First-principles data

[revTPSS] In3NAs2 in P3m1, substitutional O impurity at the N site, 1 in 4 (remark: doubtful: it includes the strain energy of another functional's geometry): ΔE_sub = -3.04 eV
[DFT (PBEsol)] Cu3SbSe4 in I-42m, Si substituting for Sb, 1 in 4: ΔE_sub = -0.94 eV
[PET-OMAD-S (machine-learned potential)] NbP in I4_1md, substitutional Zr impurity at the Nb site, 1 in 18: ΔE_sub = -0.38 eV
[r2SCAN+D4] HgTe in P3221, As substituting for Te, 1 in 12 (remark: doubtful: it includes the strain energy of another functional's geometry): ΔE_sub = 0.98 eV
[DFT (PBEsol)] Ge5SiN8 in Pm, C substituting for N (site 2 of 8), 1 in 16: ΔE_sub = 2.80 eV
[r2SCAN meta-GGA] InGa2N3 in P3m1, substitutional Sn impurity at the In site (site 1 of 2), 1 in 6 (remark: doubtful: it includes the strain energy of another functional's geometry): ΔE_sub = 0.65 eV
[DFT (PBEsol)] CoNi3Si2 in Pmc21, As substituting for Si (next to 4 Co and 6 Ni), 1 in 8: ΔE_sub = 1.22 eV
[PET-MAD-S 1.6 (machine-learned potential)] ordered Si0.5Ge0.5 in Imm2, substitutional Al impurity at the Si site (site 1 of 3), 1 in 15: ΔE_sub = 0.25 eV
[DFT (PBEsol)] RuCoAl2 in Fm-3m, substitutional Sn impurity at the Al site, 1 in 16 (remark: doubtful): ΔE_sub = 1.22 eV
[WC] Mg5Zn in P2/m, Ag substituting for Zn, 1 in 4 (remark: doubtful: it includes the strain energy of another functional's geometry): ΔE_sub = -0.51 eV
[DFT (PBEsol)] Zn6S4SeTe in P3m1, Bi substituting for Te, 1 in 4: ΔE_sub = 1.45 eV
[r2SCAN meta-GGA] LaAuAl3 in I4mm, Pt substituting for Au, 1 in 5: ΔE_sub = -1.04 eV
[r2SCAN+D3(BJ)-ATM] ThCu2Si2 in I4/mmm, substitutional Sr impurity at the Th site, 1 in 5: ΔE_sub = 0.79 eV
[PET-OMat-S (machine-learned potential)] α-MnS in Fm-3m, Se substituting for S, 1 in 16 (remark: not the ground state): ΔE_sub = 0.49 eV
[DFT (PBEsol)] alpha-LaS2, substitutional Sb impurity at the S site (next to 5 La), 1 in 16: ΔE_sub = 3.81 eV
[PET-MAD-S 1.6 (machine-learned potential)] TaNb3N4 in P-6m2, Sn substituting for Nb, 1 in 9: ΔE_sub = 4.99 eV
[DFT (PBEsol)] Ga3Al3P5As in P1, substitutional Sn impurity at the Al site (next to 2 As and 2 P), 1 in 6 (remark: doubtful: it includes the strain energy of another functional's geometry): ΔE_sub = 1.79 eV
[rVV10] Na3Sb in Cmcm, Bi substituting for Sb, under -1.2% of biaxial strain in the (11-20) plane, 1 in 8 (remark: doubtful: it includes the strain energy of another functional's geometry): ΔE_sub = 0.28 eV
[PBE+D3] ZnGa2S4, substitutional Al impurity at the Zn site in a sheet, 1 in 4 (remark: doubtful: it includes the strain energy of another functional's geometry): ΔE_sub = -0.65 eV
[DFT (PBEsol)] ordered Sn0.25Si0.75 in P-4m2, substitutional In impurity at the Sn site, 1 in 8 (remark: doubtful: it includes the strain energy of another functional's geometry): ΔE_sub = 0.52 eV
[r2SCAN meta-GGA] Mo2SeTe3 in P3m1, Bi substituting for Te (site 6 of 6), 1 in 18 (remark: doubtful: it includes the strain energy of another functional's geometry): ΔE_sub = 1.46 eV
[SCAN] In2GaSb3 in Cm, substitutional Ge impurity at the Ga site, 1 in 5 (remark: doubtful: it includes the strain energy of another functional's geometry): ΔE_sub = 0.78 eV
[SevenNet-0 (machine-learned potential)] ordered Ge0.5Si2.5N4 in R-3m, substitutional Ce impurity at the Si site (4-fold site), 1 in 20: ΔE_sub = 0.57 eV
[r2SCAN+D3(BJ)-ATM] Nb4As3P in Cm, Sb substituting for P, 1 in 6 (remark: doubtful: it includes the strain energy of another functional's geometry): ΔE_sub = 2.34 eV